Simulation summary

formula & symmetry & case & method & remark & result \\
\hline
the aqueous cleavage of the Ge-N bond of Ge(OH)3-NHGeH3 (a cluster model of germanium oxynitride) by HCl & - & 3 further explicit waters, etchant at 1 mol/L, its parts already together, associative path & ωB97M-V/C-PCM//B3LYP-D4 & this method missed its lab check & Gibbs energy of the reactant complex relative to the separated reactants (25 °C) -20.8 kJ/mol; Gibbs energy of the first transition state relative to the separated reactants (Ge-Cl forms, 25 °C) -23.5 kJ/mol; Gibbs energy of the intermediate relative to the separated reactants (adduct, 25 °C) -33.3 kJ/mol; Gibbs energy of the second transition state relative to the separated reactants (Ge-N breaks, 25 °C) 9.7 kJ/mol; Gibbs energy of the product complex relative to the separated reactants (25 °C) -35.6 kJ/mol \\
a-GaZnO (Ga:Zn = 1:5) & - & O atom (bonded to 1 Ga and 2 Zn; 3.24 Å from the defect) at an O vacancy (charge 0; the missing O was bonded to 4 Zn; nearest metals Zn at 1.6 Å, Zn at 1.7 Å, Zn at 1.7 Å, Zn at 1.9 Å and Zn at 3.7 Å) & LAK on r2SCAN geometries & such values missed their lab check; a learned potential made the glass & quadrupole coupling C_Q of ¹⁷O 3.78 MHz \\
rhombohedral perovskite LAO & - & Pt interstitial (Ptᵢ) & DFT-r2SCAN & the spin is unsure; a lower state may be missing & unpaired electrons (charge +3) 1; unpaired electrons (charge +2) 0.0; unpaired electrons (charge 0) 0.0; local moment on the Pt atom (charge +3, in its PAW sphere) 0.16 μB \\
gaseous Ni(CO)2(PF3) & - & name: dicarbonyl(trifluorophosphine)nickel & ωB97X-D3(BJ) & - & zero-point energy 0.714 eV \\
single gas-phase pair of neutral Sc and Mo atoms & - & lowest potential curve found, separated-atom asymptote set to zero & scalar-relativistic PBE0 & not checked against measurements & interaction energy (2 Å apart) -1.050 eV \\
Ir(111), with a quarter layer of O in fcc hollows (2×2) & - & etch step *Ir + *OH + HCl(g) → *Ir-Cl + H2O(g) (HCl turning OH into H2O; once the site has reacted with 1 HCl), in-plane supercell area: 1.02 nm2 & r2SCAN+rVV10 & not checked against measurements; no saddle was found & activation barrier (from the start of the path) 0.00 eV \\
a-In–Ga–Zn–O with cation ratio In:Ga:Zn = 3:1:2 & - & O atom (neighbours Ga at 1.85 Å (which has 4 O), Zn at 2.04 Å (4 O), In at 2.19 Å (6 O)), quenched sample no. 1, free of defects, convolved with a 1 eV broadening function, energies calibrated on the observed peak of ZnO & r2SCAN with half a core hole & such values missed their lab check; a learned potential made the glass & onset of the O K-edge absorption (where the cross-section reaches 0.25 Mb) 531.71 eV; centroid of the O K-edge absorption (over 528 to 548 eV) 538.46 eV; peak energy of the O K-edge absorption (1st of 2 peaks) 534.7 eV; peak energy of the O K-edge absorption (2nd of 2 peaks) 538.2 eV \\
amorphous InGaZnO4 of low density (5.53 g/cm³) & - & In atom (bonded to 6 O; 2.72 Å from the defect) at interstitial H (charge +1; as a hydroxyl; nearest metals Zn at 2.4 Å, In at 2.6 Å, In at 2.7 Å, Ga at 2.9 Å and In at 3.4 Å) & DFT-r2SCAN & not checked against measurements; a learned potential made the glass; includes a lasting rearrangement of the glass; without the cell's charged background, about 0.2 eV higher per unit of positive charge; with the core hole its sign may differ & initial-state In 1s binding-energy shift (relative to its element's mean in the defect-free film) -0.23 eV; initial-state In 1s binding-energy shift (relative to the same atom without the defect) 0.14 eV \\
bare wurtzite ZnO(10-10) & - & surface Zn atom (bonded to 2 O, and to 2 Cl of the adsorbate; 1.4 Å above the adsorbate-free surface's top heavy atom) beside the adsorbed product of the step HfCl3* → HfCl2* + Cl* (earlier: HfCl4 dissociates at its bond to Cl), coverage 0.75 per nm² & PBEsol ΔSCF on r2SCAN+rVV10 geometries & its lab check passed, but had no case like this; the product may have lower forms & core-level Zn 2p3/2 binding-energy shift (relative to the substrate's own line) 1.34 eV \\
interstitial O near the interface of amorphous HfO2 on amorphous InGaZn4O7 & - & 1.2 Å into the amorphous HfO2 from interface 1, bonded to 2 O at charge +2, bonded to 2 Hf + 1 Zn at charge -2 & TASK & one site in one model; a metastable level in HSE06; the glass itself may hold the carrier; includes a wider rearrangement of the stack; the defect moves or rebonds away from this site; the same calculation in HSE06 missed its lab check & transition level above valence band of amorphous InGaZn4O7 (-1/-2) 0.87 eV \\
MoF5 adsorbed on Si-terminated tetragonal MoSi2(112) & - & - & rev-vdW-DF2 & this method missed its lab check & adsorption energy (negative if bound) -2.75 eV; formation energy (against Mo(s), HF(g) and H2(g)) -3.37 eV \\
gas-phase ligand exchange Al(CH3CH(CH3)O)(CH3)2 + Si2H6 → AlH(CH3)2 + CH3CH(CH3)OSiH2SiH3 & - & - & ωB97M-V//ωB97X-D3(BJ) & not checked against measurements; the saddle lies below the separated products & activation enthalpy at 298 K (from separated reactants, singlet path) 1.7 kJ/mol \\
an isolated pair of neutral Nb and Ba atoms & - & lowest electronic state found, head-on collision, by centre-of-mass energy & scalar-relativistic r2SCAN & not checked against measurements & distance of closest approach (at 1 eV) 2.105 Å; distance of closest approach (at 3 eV) 1.983 Å; distance of closest approach (at 10 eV) 1.772 Å; distance of closest approach (at 30 eV) 1.536 Å; distance of closest approach (at 100 eV) 1.247 Å; distance of closest approach (at 300 eV) 0.975 Å \\
lateral Te divacancy within one Te sublayer of unsupported monolayer 2H-MoTe₂ & - & - & DFT-HSE06 & not checked against measurements & binding energy (positive if they attract) (between neutral defects) 0.16 eV \\
carbon & Fd-3m, cubic & under [110] uniaxial compressive stress & DFT-r2SCAN & - & distance between the C-C neighbours that the load stretches most (at 10% compressive strain) 1.538 Å; distance between the C-C neighbours that the load stretches most (at 12% compressive strain) 1.536 Å; distance between the C-C neighbours that the load stretches most (at 14% compressive strain) 1.534 Å; distance between the C-C neighbours that the load stretches most (at 16% compressive strain) 1.531 Å; distance between the C-C neighbours that the load stretches most (at 18% compressive strain) 1.528 Å; distance between the C-C neighbours that the load stretches most (at 20% compressive strain) 1.525 Å \\
delta′-dititanium nitride & I4₁/amd, tetragonal & r2SCAN-relaxed structure & LAK & - & mean Fermi velocity 3.56 ×10⁵ m/s \\
loss of a neutral Ge atom on electron ionization of gaseous Ge(SiH₃) to leave SiH₃⁺ and 2 free electrons & - & - & PBE0-D3(BJ)//ωB97X-D3(BJ) & not checked against measurements; an atom's spin-orbit lowering may be too small & thermochemical threshold energy at 0 K 10.58 eV \\
single gas-phase pair of neutral K and Se atoms & - & lowest-lying state found, central collision (b = 0), energy in the centre-of-mass frame & scalar-relativistic r2SCAN & not checked against measurements & distance of closest approach (at 1000 eV) 0.532 Å; distance of closest approach (at 3000 eV) 0.3602 Å \\
Si–N bond cleavage by HF together with H₃O⁺ in the silicon nitride cluster model Si(OH)₃-N(SiH₃)₂ in aqueous solution & - & with 3 extra water molecules treated explicitly, 1 mol L⁻¹ preassembled etchant, via an associative pathway & DLPNO-CCSD(T)/CBS//B3LYP-D4 plus ωB97M-V/SMD solvation & this method missed its lab check; ωB97M-V's Si-N barriers are far below those from measured etch rates & Gibbs energy barrier at 25 °C (largest rise from the reactants or any minimum reached first) 59.2 kJ/mol; log10 of the Eyring rate per bond in s⁻¹ (25 °C, 1 mol/L of preassociated etchant) 2.4 \\
(0001) surface of β-Si₃N₄ with 6.0 OH and 6.0 NH groups per square nanometre & - & reaction N-H* + hexyne → N-(hexyne·H)* (hexyne = 3-hexyne), 1.50 nm² periodic slab model & HSE06-D3(BJ)//r2SCAN+rVV10 & not checked against measurements; the slab has a lower form & reaction energy (from the separated reactants to the adsorbed products) -0.46 eV \\
Ni_2/GaAs(110) (clean surface) & - & best structure found, including reacted configurations & r2SCAN+rVV10 & an atom lies within the surface; it reacts with the surface, and a lower structure may well be missing & shortest Ni-Ni distance within the cluster 2.94 Å; shortest distance to a surface As atom 2.28 Å; net Bader charge on the cluster -0.09 e; net Hirshfeld spin moment on the cluster 0.0 μB; adhesion energy against the free cluster frozen in this shape (positive if bound) 6.30 eV \\
wurtzite beryllia & P6₃mc, hexagonal & Mg substituting for Be (Mg_Be), defects of charge -2 at 1 × 10²⁰ cm⁻³, no scattering by free electrons or holes & PBEsol (partly with r2SCAN force constants) + T-matrix and Boltzmann transport & the same calculation in r2SCAN missed its lab check on dopants that give free carriers; the defect's scattering is probably a little low & mean phonon-defect scattering rate from the force-constant change alone (3 THz) 50 ns⁻¹; mean phonon-defect scattering rate from the force-constant change alone (4 THz) 350 ns⁻¹; mean phonon-defect scattering rate from the force-constant change alone (6 THz) 120 ns⁻¹; mean phonon-defect scattering rate from the force-constant change alone (8 THz) 230 ns⁻¹; mean phonon-defect scattering rate from the force-constant change alone (12 THz) 220 ns⁻¹; mean phonon-defect scattering rate from the force-constant change alone (16 THz) 220 ns⁻¹ \\
the aqueous conversion of [TeO2(HO2)(OH)3]²⁻ (octahedral, singlet, ligand bound by 1 O, protonated at O) to [TeO3(HO2)(OH)]²⁻ (trigonal bipyramidal, singlet, ligand bound by 1 O, protonated at O) & - & balanced by liquid water; ligand, in any protonation state: peroxide & PBE0-D3(BJ)/SMD//B3LYP-D4 with no outer waters & not checked against measurements & standard Gibbs energy change at 25 °C 8.8 kJ/mol \\
the aqueous cleavage of the Si-N bond of SiF3-N(SiH3)2 (a cluster model of silicon nitride) by water (helped by NH3) & - & 3 further explicit waters, etchant at 1 mol/L, associative path & PBE0-D3(BJ)/SMD//B3LYP-D4 & this method missed its lab check; ωB97M-V's Si-N barriers are far below those from measured etch rates & Gibbs energy barrier at 25 °C (largest rise from the reactants or any minimum reached first) 50.1 kJ/mol; log10 of the Eyring rate per bond in s⁻¹ (25 °C, 1 mol/L of etchant) 4.0 \\
Sn at the Σ17 (530)[001] symmetric tilt boundary in bcc Mo & - & one solute per 0.87 nm² of boundary area & RPBE & the same calculation in r2SCAN missed its lab check & segregation energy from a substitutional site in bulk Mo (negative if bound) (most stable site) -0.78 eV \\
short-circuited Ag(001)/KNbO₃(001)/Ag(001) capacitor with a tetragonal P4mm film & - & 17 cation planes thick, ending in NbO2, fcc Ag strained to fit the film, abrupt single-domain model, polarity named as it started & r2SCAN+rVV10 & not checked against measurements; the film lost most of its polarization as it relaxed & out-of-plane strain in the film's middle (relative to the bulk at the same in-plane lattice) -0.8 % \\
wurtzite AlN containing 33.3 at.% indium relative to total cations & - & (0001) thin film under -2% biaxial strain, one quasirandom Al₃₂In₁₆N₄₈ supercell & DFT (LDA) & not checked against measurements & static permittivity perpendicular to c (at fixed strain) 9.07; static permittivity along c (at fixed strain) 10.36 \\
wurtzite GaN & P63mc & Ir on Ga's site & DFT-r2SCAN & the spin is unsure & local moment on the Ir atom (charge -1, in its PAW sphere) 1.80 μB \\
H_i defect in amorphous In-Ga-Zn oxide, cation ratio In:Ga:Zn = 2:2:1 & - & realization no. 5 of the 168-atom cell, electron chemical potential at the CBM, atomic reference ½H₂ & DFT-r2SCAN & a learned potential made the glass; not checked against measurements & formation energy at the most stable site (charge +1) -1.37 eV; formation energy at the most stable site (charge -1, counting only the hydride at -1) 0.59 eV \\
nonpolar o-phase (Pbcn) HfO₂ (100) film with 6 layers of metal ions and vacuum on both sides & - & indexing cell: 4.9 × 5.7 × 5.2 Å, adsorbates: none & HSE06 on r2SCAN+rVV10 geometries & not checked against measurements; the k-mesh can miss a band edge & ionisation energy (mean of both faces) 8.45 eV; electron affinity (mean of both faces) 2.91 eV; calculated band gap (counting any surface states) 5.5 eV \\
amorphous In-Ga-Zn oxide (In:Ga:Zn = 5:1:3) & - & Ga atom (bonded to 4 O; 2.40 Å from the defect) at interstitial H (charge -1; as a hydroxyl; nearest metals Ga at 2.4 Å, Ga at 2.6 Å, Zn at 2.6 Å, In at 2.7 Å and In at 2.8 Å) & LAK on r2SCAN geometries & such values missed their lab check; a learned potential made the glass; it may ionize in a larger cell; metals trap two of the electrons, and in HSE06 such forms are almost never as stable as charge +1; includes a lasting rearrangement of the glass & quadrupole coupling C_Q of ⁷¹Ga 9.2 MHz \\
α-cristobalite SiO2(101) with 4.9 single silanols per nm² & - & band of the O-H stretch of hydrogen-bonded OH bonded to Si (the 2nd highest in wavenumber of 3 such; one mode per cell) at the reacting site after the step O-H* + Si(nPr)(OMe)3 → O-Si(nPr)(OMe)2* + MeOH, 1.6 nm² cell & r2SCAN+rVV10 & such values missed their lab check in r2SCAN+rVV10; the product may have lower forms & harmonic wavenumber 3547 cm-1; harmonic wavenumber with D in place of H 2587 cm-1 \\